Computed values

WC run on orthorhombic Sc2PtCdZn2 (space group Amm2) (remark: doubtful: it includes the strain energy of another functional's geometry) finished: formation energy = -0.63 eV per atom